HSE06 predicts that silicon-site iridium in chalcopyrite CdSiAs2 (1 in 8) (remark: doubtful) has a net spin magnetic moment per cell of 0.998 Bohr magnetons and a maximum site-projected spin moment of 0.407 Bohr magnetons.

optPBE-vdW gives a neutral vacancy on the fluorine sublattice in ZnBe2BaB2O6F2 [P-3, no. 147] (42-atom cell) a net spin magnetic moment per cell of 1 Bohr magnetons and a maximum site-projected spin moment of 0.102 Bohr magnetons.

vdW-DF-C09 predicts that La substituting for Sr in Sr2ZrMnO6 [Fm-3m] (1 in 8) (remark: not the ground state) has a net spin magnetic moment per cell of 11 Bohr magnetons and a maximum site-projected spin moment of 2.383 Bohr magnetons.

r2SCAN+rVV10 predicts that selenium-site phosphorus (site 4 of 4) in SnSSe [P3m1, no. 156] (8.33% P) (remark: doubtful: the moment doesn't fit the electron count, so bands are partly filled on this k-mesh) has a net spin magnetic moment per cell of 0.750 Bohr magnetons and a maximum site-projected spin moment of 0.116 Bohr magnetons.

rSCAN predicts that a neutral magnesium interstitial in spinel Sc2MgSe4 (28-atom cell) (remark: doubtful) has a net spin magnetic moment per cell of 0.488 Bohr magnetons and a maximum site-projected spin moment of 0.084 Bohr magnetons.

r2SCAN predicts that germanium-site silver in Zr3GeO8 [I-42m, no. 121] (1 in 4) has a net spin magnetic moment per cell of 1 Bohr magnetons and a maximum site-projected spin moment of 0.489 Bohr magnetons.

r2SCAN predicts that a neutral iridium interstitial in IrNiSr3O6 [R-3c, no. 167] (44-atom cell) has a net spin magnetic moment per cell of 11 Bohr magnetons and a maximum site-projected spin moment of 1.646 Bohr magnetons.

PBEsol predicts that iodine-site tellurium (site 1 of 4) in AlTlI4 [P21/c, no. 14] (1 in 16) has a net spin magnetic moment per cell of 1 Bohr magnetons and a maximum site-projected spin moment of 0.366 Bohr magnetons.

PBEsol+D3 gives a neutral hydrogen interstitial in K2HN3C3O3 [Cmcm, no. 63] (24-atom cell) a net spin magnetic moment per cell of 1 Bohr magnetons and a maximum site-projected spin moment of 0.374 Bohr magnetons.

LDA gives molybdenum-site arsenic in MoBaO4 [C2/c, no. 15] (1 in 4) a net spin magnetic moment per cell of 1 Bohr magnetons and a maximum site-projected spin moment of 0.174 Bohr magnetons.

r2SCAN gives oxygen-site chlorine (1-fold site) in CaSrS2O8 [P-3m1, no. 164] (1 in 24) a net spin magnetic moment per cell of 1 Bohr magnetons and a maximum site-projected spin moment of 0.262 Bohr magnetons.

r2SCAN gives oxygen-site phosphorus (next to 3 Sn) in Sn3Mn2O8 [C2/m, no. 12] (1 in 16) a net spin magnetic moment per cell of 19 Bohr magnetons and a maximum site-projected spin moment of 4.290 Bohr magnetons.

HSE12s predicts that a neutral Cu interstitial in Mg2Sc3MnS8 [R-3m] (28-atom cell) has a net spin magnetic moment per cell of 9 Bohr magnetons and a maximum site-projected spin moment of 4.404 Bohr magnetons.

HSE06 predicts that vanadium-site cadmium in corundum-type V2O3 [R-3c, no. 167] (1 in 16) has a net spin magnetic moment per cell of 29 Bohr magnetons and a maximum site-projected spin moment of 1.692 Bohr magnetons.

vdW-DF2 gives ruthenium-site indium in Ru2SrO6 [P-31m, no. 162] (16.7% In) (remark: doubtful: the moment doesn't fit the electron count, so bands are partly filled on this k-mesh) a net spin magnetic moment per cell of 0.818 Bohr magnetons and a maximum site-projected spin moment of 0.200 Bohr magnetons.

r2SCAN predicts that niobium-site molybdenum in Nb2Cu3O8 [P-1, no. 2] (1 in 4) (remark: not the ground state) has a net spin magnetic moment per cell of 5 Bohr magnetons and a maximum site-projected spin moment of 0.661 Bohr magnetons.